With r2SCAN shifted to the HSE06 gap, we obtain for V2MnSe2S2 (C2/m, no. 12) a refractive index at 589 nm for light polarized at 36° to a of 3.59, a refractive index at 589 nm for light polarized along b of 3.85 and an index of refraction at 589 nm for light polarized 12° from the c-axis of 3.99.
Calculations on Y16Se16F15 (Pm) with r2SCAN shifted to the HSE06 gap yield a refractive index at 589 nm for light polarized along b of 2.25, a n(589 nm) nearly ⊥ ab of 2.31 and a refractive index at 589 nm for light polarized at 9° to a of 2.43.
Measurements on EuK3Si2O7 (type A) find a refractive index of 1.713 (single crystal, in the basal plane) and a refractive index of 1.709 (single crystal, along c). Calculations on EuK3Si2O7 (P63/mmc, no. 194) with r2SCAN shifted to the HSE06 gap yield a refractive index perpendicular to the c axis at 589 nm of 1.59 and an index of refraction along c at a wavelength of 589 nm of 1.60.
Calculations on C6H10N4O6 (C2/c, no. 15) with r2SCAN+rVV10 shifted to the HSE06 gap yield a refractive index at 589 nm for light polarized at 21° to a of 1.46, a refractive index at 589 nm for light polarized along b of 1.81 and an index of refraction at 589 nm for light polarized 45° from the c-axis of 1.82.
Calculations on 2H-gadolinium(II) iodide with r2SCAN+rVV10 shifted to the HSE06 gap yield a refractive index perpendicular to the c axis at 589 nm of 3.14 and an index of refraction along c at a wavelength of 589 nm of 2.36.
Calculations on ordered Rb0.5K0.5TlTe (P-3m1, no. 164) with r2SCAN shifted to the HSE06 gap + spin-orbit coupling yield a refractive index perpendicular to the c axis at 589 nm of 4.06 and an index of refraction along c at a wavelength of 589 nm of 4.28.
Calculations on Na2FeCl2F4 (C2/m) with r2SCAN+U shifted to the HSE06 gap yield a refractive index at 589 nm for light polarized along b of 1.57, an index of refraction at 589 nm for light polarized 33° from the c-axis of 1.67 and a refractive index at 589 nm for light polarized at 51° to a of 2.04.
With r2SCAN shifted to the HSE06 gap, we obtain for YSr2SbO6 (P21/c, no. 14) a n(589 nm) nearly ⊥ ab of 1.89, a refractive index at 589 nm for light polarized along b of 1.89 and a refractive index at 589 nm for light polarized at 4° to a of 1.90.
Calculations on ZrAu2Rb2Te4 (C222, no. 21) with r2SCAN+rVV10 shifted to the HSE06 gap yield a refractive index na at 589 nm of 3.39, a refractive index at 589 nm for light polarized along b of 3.45 and an index of refraction along c at a wavelength of 589 nm of 3.31.
Calculations on C16H13FN2O2 (P-1, no. 2) with r2SCAN+rVV10 shifted to the HSE06 gap yield an index of refraction at 589 nm for light polarized 49° from the c-axis of 1.68, an index of refraction at 589 nm for light polarized 41° from the c-axis of 1.71 and a RI at 589 nm (vibration direction 44° from b) of 2.00.
Calculations on strontium tantalum oxynitride (SrTaO2N) (Ima2, no. 46) with r2SCAN shifted to the HSE06 gap yield a refractive index na at 589 nm of 3.32, a refractive index at 589 nm for light polarized along b of 2.70 and an index of refraction along c at a wavelength of 589 nm of 2.35.
Calculations on copper(I) dicyanamide (CuC2N3) (Cmcm, no. 63) with r2SCAN+rVV10 shifted to the HSE06 gap yield a refractive index na at 589 nm of 1.75, a refractive index at 589 nm for light polarized along b of 1.86 and an index of refraction along c at a wavelength of 589 nm of 2.74.
With r2SCAN shifted to the HSE06 gap + spin-orbit coupling, we obtain for NpNaK2O5 (Immm, no. 71) a refractive index na at 589 nm of 1.88, a refractive index at 589 nm for light polarized along b of 1.88 and an index of refraction along c at a wavelength of 589 nm of 1.89.
With r2SCAN+rVV10 shifted to the HSE06 gap, we obtain for AuTl2RbO2 (Pnnm, no. 58) a refractive index na at 589 nm of 2.47, a refractive index at 589 nm for light polarized along b of 2.60 and an index of refraction along c at a wavelength of 589 nm of 2.82.
Calculations on NbRb3Po2Se2 (Fmm2, no. 42) with r2SCAN shifted to the HSE06 gap + spin-orbit coupling yield a refractive index na at 589 nm of 2.63, a refractive index at 589 nm for light polarized along b of 2.71 and an index of refraction along c at a wavelength of 589 nm of 2.90.
Calculations on C18H7F5 (C2/c, no. 15) with r2SCAN+rVV10 shifted to the HSE06 gap yield an index of refraction at 589 nm for light polarized 10° from the c-axis of 1.58, a 589 nm index of refraction with vibration direction approximately normal to (100) of 1.99 and a refractive index at 589 nm for light polarized along b of 3.47.
Calculations on YIn3Se6 (P21/m) with r2SCAN+rVV10 shifted to the HSE06 gap yield an index of refraction at 589 nm for light polarized 20° from the c-axis of 3.45, a refractive index at 589 nm for light polarized along b of 3.52 and a refractive index at 589 nm for light polarized at 42° to a of 3.59.
With r2SCAN+rVV10 shifted to the HSE06 gap, we obtain for Ca2SbAt (R-3m, no. 166) a refractive index perpendicular to the c axis at 589 nm of 3.37 and an index of refraction along c at a wavelength of 589 nm of 3.07.
With r2SCAN+rVV10 shifted to the HSE06 gap, we obtain for CuYKBr5 (C2/c, no. 15) an index of refraction at 589 nm for light polarized 23° from the c-axis of 1.85, a refractive index at 589 nm for light polarized at 44° to a of 1.90 and a refractive index at 589 nm for light polarized along b of 1.91.
With r2SCAN+rVV10 shifted to the HSE06 gap, we obtain for rhodium bromide (RhBr3) (P-31c, no. 163) a refractive index perpendicular to the c axis at 589 nm of 2.84 and an index of refraction along c at a wavelength of 589 nm of 2.64.
With r2SCAN shifted to the HSE06 gap + spin-orbit coupling, we obtain for CaAgTl2Br5 (Cmc21, no. 36) a refractive index na at 589 nm of 2.19, a refractive index at 589 nm for light polarized along b of 2.18 and an index of refraction along c at a wavelength of 589 nm of 2.15.
With r2SCAN shifted to the HSE06 gap, we obtain for TiGdSbO6 (P312, no. 149) a refractive index perpendicular to the c axis at 589 nm of 2.09 and an index of refraction along c at a wavelength of 589 nm of 2.00.
With r2SCAN shifted to the HSE06 gap, we obtain for Am3TaO6 (P21/c) a refractive index at 589 nm for light polarized along b of 2.44, a refractive index along c* at a wavelength of 589 nm of 2.57 and a refractive index na at 589 nm of 3.12.
With r2SCAN+rVV10 shifted to the HSE06 gap, we obtain for RbSrI2Br (P4/mmm) a refractive index perpendicular to the c axis at 589 nm of 1.78 and an index of refraction along c at a wavelength of 589 nm of 1.75.